Calculated properties

* ZrNi5 (#65), +0.8% [010] uniaxial strain: HISS calculated band gap 0.00 eV; vs observed: unstrained ZrNi5 (AuBe5 type, F-43m): band gap = 0 eV (a metal, no gap)
* ZnTe (#181), (11-20)-plane biaxial strain: +2.4%, cell clamped out of plane: GLLB-SC calculated band gap 0.55 eV; vs observed: unstrained ZnTe (cubic, F-43m): band gap = 2.2 eV (298 K)